DFT results

When the gas-phase reaction cyclo[CH(CH3)CH2CH2CH2CH2CH2] → cyclo[CH(CH3)CH2CH2CHCHCH2] + H2 is calculated with PBE0-D3(BJ) (remark: not checked against measurements), the reaction enthalpy at 298 K is 132.0 kJ/mol and the reaction entropy at 298 K and 1 bar is 133 J/(mol K).
We ran PW6B95-D3(BJ)//ωB97X-D3(BJ) on the gas-phase reaction Hf(CH3O)4 + HCl → Hf(CH3O)3Cl + CH3OH (remark: the same calculation in ωB97M-V missed its lab check on transition metals' reaction enthalpies) and found that its reaction enthalpy at 298 K is -37.2 kJ/mol.
We ran ωB97M(2)//PBE0-D3(BJ) on the gas-phase reaction SbH2(iPr) → SbH + C3H8 (remark: not checked against measurements) and found that its reaction enthalpy at 298 K is 67.3 kJ/mol.
We ran r2SCAN-D4//PBE0-D3(BJ) on the gas-phase reaction RhCl(PF3)2 → Rh(PF3)2 + Cl (remark: not checked against measurements) and found that its reaction enthalpy at 298 K is 374.8 kJ/mol.
We ran PW6B95-D3(BJ)//ωB97X-D3(BJ) on the gas-phase abstraction Ir(acac)(cod) + H → Ir(cyclo[CH2CH2CHCHCH2CHCHCH])(acac) + H2 (acac: acetylacetonate, cod: 1,5-cyclooctadiene) (remark: the same calculation in ωB97M-V missed its lab check on transition metals' reaction enthalpies) and found that its reaction enthalpy at 298 K is -58.0 kJ/mol.
When the gas-phase reaction Hf(CH3O)(MeCp)2(CH3) + cyclo[OSiH2OSiH2] → Hf(OSiH2OSiH2OCH3)(MeCp)2(CH3) (second reactant: a molecular model of a siloxane ring of two Si; surface modeled: silica) is calculated with ωB97M-V//ωB97X-D3(BJ) (remark: not checked against measurements), the reaction enthalpy at 298 K is -166.4 kJ/mol, the Gibbs energy of reaction at 100 °C and 1 bar is -103.9 kJ/mol, the Gibbs energy of reaction at 200 °C and 1 bar is -85.6 kJ/mol, the Gibbs energy of reaction at 300 °C and 1 bar is -67.2 kJ/mol and the Gibbs energy of reaction at 400 °C and 1 bar is -48.7 kJ/mol.
When the gas-phase silylation Al(CH3CH(CH3)O)(CH3)2 + SiH4 → Al(SiH3)(CH3)2 + CH3CH(CH3)OH is calculated with r2SCAN-D4//ωB97X-D3(BJ) (remark: not checked against measurements), the reaction enthalpy at 298 K is 144.2 kJ/mol.
We ran rev-vdW-DF2//PBE0-D3(BJ) on the gas-phase reaction Pt(CH3)3Cp → Pt(CH3)2 + cyclo[CH(CH3)CHCHCHCH] (remark: not checked against measurements) and found that its reaction enthalpy at 298 K is 128.2 kJ/mol.